Relaxed structures from a DFT study of these cases:
- interstitial Hf in CoSi2 (Fm-3m)
- off-center Hf on Co's site in CoSi2 (Fm-3m)
- Hf on Si's site in CoSi2 (Fm-3m)
- Hf on Si's site near Si on Co's site in CoSi2 (Fm-3m)

They can include metastable forms and reference structures, such as a clean host or a free molecule. Learned potentials proposed many of the starting structures, and made any amorphous part.

A periodic cell (Co63HfSi128), relaxed in r2SCAN:
192
Lattice="0 10.632 10.632 10.632 0 10.632 10.632 10.632 0" pbc="T T T"
Co 5.323 5.323 -0.002
Si 4.006 4.006 1.342
Si 6.639 6.639 1.335
Hf 1.378 1.378 1.378
Si 9.175 9.175 1.437
Co 5.335 2.67 2.67
Co 2.67 5.335 2.67
Co 7.974 5.313 2.66
Co 5.313 7.974 2.66
Co 10.623 7.969 2.657
Co 7.969 10.623 2.657
Si 4.006 1.342 4.006
Si 1.342 4.006 4.006
Si 3.992 3.992 3.992
Si 6.652 3.995 3.995
Si 6.645 6.645 3.984
Si 9.298 6.637 3.995
Si 3.995 6.652 3.995
Si 6.637 9.298 3.995
Si 9.3 9.3 4.02
Si 11.955 9.291 4.025
Si 9.291 11.955 4.025
Si 11.956 11.956 4.09
Co 5.323 -0.002 5.323
Co 2.67 2.67 5.335
Co 7.974 2.66 5.313
Co -0.002 5.323 5.323
Co 5.32 5.32 5.32
Co 2.66 7.974 5.313
Co 7.969 7.969 5.32
Co 13.289 7.96 5.327
Co 10.618 10.618 5.345
Co 7.96 13.289 5.327
Si 6.639 1.335 6.639
Si 6.645 3.984 6.645
Si 9.298 3.995 6.637
Si 1.335 6.639 6.639
Si 3.984 6.645 6.645
Si 6.644 6.644 6.644
Si 9.304 6.644 6.644
Si 11.949 6.645 6.645
Si 3.995 9.298 6.637
Si 6.644 9.304 6.644
Si 6.645 11.949 6.645
Si 3.995 3.995 6.652
Si 9.292 9.292 6.659
Si 11.962 9.295 6.659
Si 14.615 9.304 6.651
Si 9.295 11.962 6.659
Si 11.962 11.962 6.66
Si 14.622 11.959 6.654
Si 9.304 14.615 6.651
Si 11.959 14.622 6.654
Co 5.313 2.66 7.974
Co 10.623 2.657 7.969
Co 2.66 5.313 7.974
Co 7.969 5.32 7.969
Co 13.289 5.327 7.96
Co 5.32 7.969 7.969
Co 10.629 7.975 7.975
Co 15.938 7.971 7.971
Co 2.657 10.623 7.969
Co 7.975 10.629 7.975
Co 13.288 10.632 7.974
Co 5.327 13.289 7.96
Co 10.632 13.288 7.974
Co 7.971 15.938 7.971
Si 9.175 1.437 9.175
Si 1.437 9.175 9.175
Si 6.637 3.995 9.298
Si 9.3 4.02 9.3
Si 11.955 4.025 9.291
Si 3.995 6.637 9.298
Si 6.644 6.644 9.304
Si 9.292 6.659 9.292
Si 11.962 6.659 9.295
Si 14.615 6.651 9.304
Si 4.02 9.3 9.3
Si 6.659 9.292 9.292
Si 9.305 9.305 9.305
Si 11.958 9.303 9.303
Si 14.608 9.302 9.302
Si 17.239 9.298 9.298
Si 4.025 11.955 9.291
Si 6.659 11.962 9.295
Si 9.303 11.958 9.303
Si 11.96 11.96 9.306
Si 14.611 11.963 9.302
Si 17.241 11.96 9.297
Si 6.651 14.615 9.304
Si 9.302 14.608 9.302
Si 11.963 14.611 9.302
Si 14.615 14.615 9.303
Si 9.298 17.239 9.298
Si 11.96 17.241 9.297
Co 7.969 2.657 10.623
Co 10.618 5.345 10.618
Co 2.657 7.969 10.623
Co 7.975 7.975 10.629
Co 13.288 7.974 10.632
Co 5.345 10.618 10.618
Co 10.634 10.634 10.634
Co 15.944 10.629 10.629
Co 7.974 13.288 10.632
Co 13.287 13.287 10.632
Co 10.629 15.944 10.629
Co 15.944 15.944 10.631
Si 6.645 6.645 11.949
Si 9.291 4.025 11.955
Si 11.956 4.09 11.956
Si 9.295 6.659 11.962
Si 11.962 6.66 11.962
Si 14.622 6.654 11.959
Si 4.025 9.291 11.955
Si 6.659 9.295 11.962
Si 9.303 9.303 11.958
Si 11.96 9.306 11.96
Si 14.611 9.302 11.963
Si 17.241 9.297 11.96
Si 4.09 11.956 11.956
Si 6.66 11.962 11.962
Si 9.306 11.96 11.96
Si 11.961 11.961 11.961
Si 14.612 11.961 11.961
Si 17.247 11.959 11.959
Si 19.828 12.045 12.045
Si 6.654 14.622 11.959
Si 9.302 14.611 11.963
Si 11.961 14.612 11.961
Si 14.616 14.616 11.96
Si 17.268 14.623 11.958
Si 9.297 17.241 11.96
Si 11.959 17.247 11.959
Si 14.623 17.268 11.958
Si 12.045 19.828 12.045
Co 7.96 5.327 13.289
Co 5.327 7.96 13.289
Co 10.632 7.974 13.288
Co 7.974 10.632 13.288
Co 13.287 10.632 13.287
Co 10.632 13.287 13.287
Co 15.946 13.288 13.288
Co 13.288 15.946 13.288
Co 21.21 13.357 13.357
Co 13.357 21.21 13.357
Si 9.304 6.651 14.615
Si 11.959 6.654 14.622
Si 6.651 9.304 14.615
Si 9.302 9.302 14.608
Si 11.963 9.302 14.611
Si 14.615 9.303 14.615
Si 6.654 11.959 14.622
Si 9.302 11.963 14.611
Si 11.961 11.961 14.612
Si 14.616 11.96 14.616
Si 17.268 11.958 14.623
Si 9.303 14.615 14.615
Si 11.96 14.616 14.616
Si 14.617 14.617 14.617
Si 17.268 14.616 14.616
Si 11.958 17.268 14.623
Si 14.616 17.268 14.616
Si 17.273 17.273 14.624
Si 19.883 14.669 14.669
Si 14.669 19.883 14.669
Co 7.971 7.971 15.938
Co 10.629 10.629 15.944
Co 15.944 10.631 15.944
Co 13.288 13.288 15.946
Co 10.631 15.944 15.944
Co 15.947 15.947 15.947
Si 9.298 9.298 17.239
Si 11.96 9.297 17.241
Si 9.297 11.96 17.241
Si 11.959 11.959 17.247
Si 14.623 11.958 17.268
Si 11.958 14.623 17.268
Si 14.616 14.616 17.268
Si 17.273 14.624 17.273
Si 14.624 17.273 17.273
Si 17.279 17.279 17.279
Si 19.921 17.269 17.269
Si 17.269 19.921 17.269
Co 21.254 18.593 18.593
Co 18.593 21.254 18.593
Si 12.045 12.045 19.828
Si 19.819 19.819 19.819
Si 14.669 14.669 19.883
Si 17.269 17.269 19.921
Co 13.357 13.357 21.21
Si 21.189 21.189 21.189
Co 18.593 18.593 21.254

A periodic cell (Co63HfSi128), relaxed in r2SCAN:
192
Lattice="0 10.632 10.632 10.632 0 10.632 10.632 10.632 0" pbc="T T T"
Si 1.332 1.333 1.333
Si 3.978 3.977 1.32
Si 6.65 6.618 1.328
Si 9.409 9.151 1.481
Co 8.006 10.632 2.636
Co 13.255 10.632 2.631
Co 0.047 2.69 2.69
Co 5.309 2.657 2.657
Co 2.665 5.316 2.66
Co 5.285 7.932 2.7
Si 3.978 1.32 3.977
Si 1.35 4.004 4.004
Si 3.994 3.988 3.988
Si 6.644 3.983 3.983
Si 3.973 6.627 4.005
Si 6.65 6.627 4.005
Si 9.308 6.631 4.001
Si 6.65 9.304 4.014
Si 9.31 9.294 4.033
Si 11.978 9.298 4.018
Si 9.31 11.97 4.033
Si 11.978 11.966 4.018
Co 2.665 2.66 5.316
Co 0.008 5.316 5.316
Co 5.318 5.316 5.316
Co 2.665 7.972 5.316
Co 7.976 7.971 5.321
Co 5.317 10.632 5.322
Co 10.638 10.632 5.329
Co 7.976 13.293 5.321
Si 6.65 1.328 6.618
Si 3.973 4.005 6.627
Si 6.65 4.005 6.627
Si 9.308 4.001 6.631
Si 1.35 6.628 6.628
Si 3.994 6.644 6.644
Si 6.644 6.649 6.649
Si 9.31 6.647 6.647
Si 11.965 6.648 6.648
Si 11.969 9.301 6.65
Si 14.611 9.304 6.632
Si 11.969 11.963 6.65
Si 14.611 11.96 6.632
Si 9.31 14.617 6.647
Si 11.965 14.616 6.648
Si 3.978 9.312 6.655
Si 6.647 9.302 6.655
Si 9.303 9.302 6.657
Si 6.647 11.962 6.655
Si 9.303 11.962 6.657
Co 5.285 2.7 7.932
Co 0.047 7.942 7.942
Co 2.665 5.316 7.972
Co 7.976 5.321 7.971
Co 5.309 7.975 7.975
Co 10.638 7.975 7.975
Co 7.974 10.632 7.979
Co 13.298 10.632 7.975
Co 10.638 13.289 7.975
Co 7.976 15.943 7.971
Si 9.409 1.481 9.151
Si 17.156 9.173 9.173
Si 17.156 12.091 9.173
Si 6.65 4.014 9.304
Si 9.31 4.033 9.294
Si 11.978 4.018 9.298
Si 11.969 6.65 9.301
Si 14.611 6.632 9.304
Si 3.978 6.655 9.312
Si 6.647 6.655 9.302
Si 9.303 6.657 9.302
Si 1.332 9.299 9.299
Si 3.997 9.3 9.3
Si 6.643 9.303 9.303
Si 9.306 9.304 9.304
Si 11.962 9.305 9.305
Si 14.603 9.301 9.301
Si 3.997 11.963 9.3
Si 6.643 11.961 9.303
Si 9.306 11.96 9.304
Si 11.962 11.959 9.305
Si 14.603 11.963 9.301
Si 6.647 14.608 9.302
Si 9.303 14.607 9.302
Si 11.969 14.614 9.301
Si 14.611 14.632 9.304
Si 9.31 17.231 9.294
Si 11.978 17.246 9.298
Co 8.006 2.636 10.632
Co 13.255 2.631 10.632
Co 5.317 5.322 10.632
Co 10.638 5.329 10.632
Co 7.974 7.979 10.632
Co 13.298 7.975 10.632
Co 5.313 10.632 10.632
Co 10.632 10.632 10.632
Co 15.987 10.632 10.632
Hf 18.621 10.632 10.632
Co 7.974 13.285 10.632
Co 13.298 13.288 10.632
Co 5.317 15.942 10.632
Co 10.638 15.935 10.632
Co 8.006 18.628 10.632
Co 13.255 18.633 10.632
Si 9.31 4.033 11.97
Si 11.978 4.018 11.966
Si 11.969 6.65 11.963
Si 14.611 6.632 11.96
Si 6.647 6.655 11.962
Si 9.303 6.657 11.962
Si 3.997 9.3 11.963
Si 6.643 9.303 11.961
Si 9.306 9.304 11.96
Si 11.962 9.305 11.959
Si 14.603 9.301 11.963
Si 3.997 11.963 11.963
Si 6.643 11.961 11.961
Si 9.306 11.96 11.96
Si 11.962 11.959 11.959
Si 14.603 11.963 11.963
Si 6.647 14.608 11.962
Si 9.303 14.607 11.962
Si 11.969 14.614 11.963
Si 14.611 14.632 11.96
Si 17.282 14.646 11.96
Si 9.31 17.231 11.97
Si 11.978 17.246 11.966
Si 14.61 17.287 11.952
Si 11.964 19.931 11.965
Si 17.156 9.173 12.091
Si 17.156 12.091 12.091
Si 20.041 12.113 12.113
Co 7.976 5.321 13.293
Co 10.638 7.975 13.289
Co 7.974 10.632 13.285
Co 13.298 10.632 13.288
Co 10.638 13.289 13.289
Co 15.917 13.332 13.332
Co 7.976 15.943 13.293
Co 13.297 15.948 13.292
Co 10.679 18.574 13.322
Co 15.941 18.607 13.289
Si 9.31 6.647 14.617
Si 11.965 6.648 14.616
Si 6.647 9.302 14.608
Si 9.303 9.302 14.607
Si 11.969 9.301 14.614
Si 14.611 9.304 14.632
Si 6.647 11.962 14.608
Si 9.303 11.962 14.607
Si 11.969 11.963 14.614
Si 14.611 11.96 14.632
Si 17.282 11.96 14.646
Si 9.31 14.617 14.617
Si 11.965 14.616 14.616
Si 14.605 14.637 14.637
Si 17.282 14.637 14.637
Si 19.94 14.633 14.633
Si 11.982 17.26 14.636
Si 14.626 17.276 14.62
Si 17.276 17.281 14.615
Si 14.61 19.944 14.609
Co 7.976 7.971 15.943
Co 5.317 10.632 15.942
Co 10.638 10.632 15.935
Co 7.976 13.293 15.943
Co 13.297 13.292 15.948
Co 10.64 15.948 15.948
Co 15.95 15.948 15.948
Co 13.297 18.604 15.948
Si 9.31 9.294 17.231
Si 11.978 9.298 17.246
Si 9.31 11.97 17.231
Si 11.978 11.966 17.246
Si 17.282 19.936 17.25
Si 14.61 11.952 17.287
Si 11.982 14.636 17.26
Si 14.626 14.62 17.276
Si 17.276 14.615 17.281
Si 14.605 17.259 17.259
Si 17.282 17.259 17.259
Si 19.94 17.263 17.263
Co 8.006 10.632 18.628
Co 13.255 10.632 18.633
Co 10.679 13.322 18.574
Co 15.941 13.289 18.607
Co 13.297 15.948 18.604
Co 15.917 18.564 18.564
Si 20.041 19.782 19.782
Si 11.964 11.965 19.931
Si 14.61 14.609 19.944
Si 17.282 17.25 19.936
